formula & space group & functional & remark & result \\
\hline
BiOF (bismuth oxide fluoride) & Pnma, no. 62 & r²SCAN+rVV10 & - & O NQCC (absolute value) 2.53 MHz; highest zero-field quadrupole resonance frequency of the O nuclei 0.758 MHz; F-site V_zz 2.30 ×10²¹ V/m²; F-site field-gradient asymmetry parameter 0.51 \\
C12H8CoN2O6 & C2/c, no. 15 & r²SCAN+rVV10 & - & average net Bader charge per N atom -0.74 e; average net Bader charge per H atom 0.14 e; average net Bader charge per Co atom 1.43 e; average net Bader charge per C atom 0.44 e; average net Bader charge per O atom -1.05 e \\
NaClO3 & P213 & r²SCAN shifted to the HSE06 gap & - & lowest photon energy with direct absorption coefficient α_dir ≥ 10 μm⁻¹ 7.52 eV; direct optical absorption coefficient α at λ = 589 nm 0.00 per μm; ideal solar cell efficiency for a 0.5 μm thick absorber with direct absorption only 0.0 % \\
RhAg2CaF8 & P2/m, no. 10 & r²SCAN & - & net spin moment 0.08 Bohr magnetons per atom \\
La2GeBr2 & R-3m, no. 166 & r²SCAN+rVV10 shifted to the HSE06 gap & - & static refractive index n(0) 3.27; optical permittivity ε_opt 10.7; n at 589 nm 2.70; long-wavelength birefringence 0.782; optical birefringence at 589 nm 0.927; lowest photon energy with direct absorption coefficient α_dir ≥ 1 μm⁻¹ 0.86 eV \\
SnB2S4 & Cccm, no. 66 & r²SCAN & - & average net Bader charge per Sn atom 1.17 e; average net Bader charge per B atom 1.64 e; average net Bader charge per S atom -1.11 e \\
Au15Pd2Ba2 & R-3m, no. 166 & r²SCAN & - & formation energy -0.33 eV atom⁻¹ \\
Fe2V4O13 (iron tetrapolyvanadate) & P21/c, no. 14 & r²SCAN+U & - & average net Bader charge per Fe atom 2.04 e; average net Bader charge per V atom 2.32 e; average net Bader charge per O atom -1.03 e \\
AuPdSrGe2 & I-4m2, no. 119 & r²SCAN & - & ε′(633 nm) -0.92; imaginary part of the dielectric function at 633 nm 9.8 \\
Bi2ScRb3 & Ibam, no. 72 & r²SCAN+rVV10 & - & Bi NQCC (absolute value) 141 MHz; highest zero-field quadrupole resonance frequency of the Bi nuclei 23.3 MHz \\
Co4ErB & P6/mmm, no. 191 & r²SCAN & - & PDOS(E_F) of erbium 5d orbitals per eV per atom of Er 0.28; PDOS(E_F) of cobalt 3d orbitals per eV per atom of Co 0.64; PDOS(E_F) of boron 2p orbitals per eV per atom of B 0.23 \\
Ni3Mo4Sc2C3 & C2/c, no. 15 & r²SCAN & - & average volume per atom 12.9 Å³/atom \\
GaMg2Sr & Cmcm, no. 63 & r²SCAN & - & Ga 4s orbital occupancy per atom 1.7; Ga 4s-band center vs. E_F (occupied states) -6.03 eV; Ga 4p orbital occupancy per atom 3.8; Ga 4p-band center vs. E_F (occupied states) -1.66 eV \\
AuCu2Sc3 & P4/mmm, no. 123 & r²SCAN & - & B_0 102 GPa \\
Sn2Sr3As4 & C2/c, no. 15 & r²SCAN+rVV10 & - & elastic shear modulus 25.8 GPa; Young's modulus of elasticity 64.5 GPa; Poisson's ratio 0.25; volumetric mass density 4.93 g cm⁻³; bulk modulus (K) 42.6 GPa; A_U 0.49 \\
Ni2RuInB & P4/mmm & r²SCAN & - & B-site V_zz -0.28 ×10²¹ V/m²; B-site field-gradient asymmetry parameter 0.00; B NQCC (absolute value) 0.274 MHz; highest zero-field quadrupole resonance frequency of the B nuclei 0.137 MHz \\
Ca2MgIn & Fm-3m & r²SCAN & - & formation energy -0.37 eV atom⁻¹ \\
AlV3Ta2 & R-3m, no. 166 & r²SCAN & - & interband contribution to ε_2 at 0.5 eV 125; interband contribution to ε_2 at 0.75 eV 67; interband contribution to ε_2 at 1 eV 41; interband contribution to ε_2 at 1.25 eV 32; interband contribution to ε_2 at 1.5 eV 29; interband contribution to ε_2 at 2 eV 27 \\
MAX-phase GaCr2N & - & r²SCAN & - & 450 nm reflectance 47 %; 550 nm reflectance 47 %; 633 nm reflectance 54 %; 650 nm reflectance 56 % \\
Ag2PSe4 & Cmcm, no. 63 & r²SCAN & - & distance between the nearest phosphorus and selenium atoms 2.16 Å; distance between the nearest silver and selenium atoms 2.64 Å \\
Cs2TlBiO4 & I-4 & r²SCAN shifted to the HSE06 gap + spin-orbit coupling & - & calculated offset of the absorption onset above the band gap 0.44 eV; lowest photon energy with direct absorption coefficient α_dir ≥ 10 μm⁻¹ 2.02 eV; direct optical absorption coefficient α at λ = 589 nm 17 per μm; ideal solar cell efficiency for a 0.5 μm thick absorber with direct absorption only 17.5 % \\
PdAcSbH & P3m1, no. 156 & r²SCAN & - & lightness in the CIE L*a*b* color space 56; CIELAB a* (+ red, − green) -6; b* -16; chroma in the CIE L*a*b* colour space 17 \\
Sn4MgSe5 & R-3m, no. 166 & r²SCAN+rVV10 & metallic, and in good metals electrons carry most of the heat & B/G 1.89; longitudinal wave speed c_L 4.13 km/s; v_t 2.30 km/s; Debye-averaged speed of sound 2.56 km/s; T_Debye 258 K; lower limit of lattice thermal conductivity 0.56 W/m-K \\
Ga2S3 (gallium sesquisulfide) & Cmc21, no. 36 & r²SCAN+rVV10 & - & distance between the nearest gallium and sulfur atoms 2.23 Å \\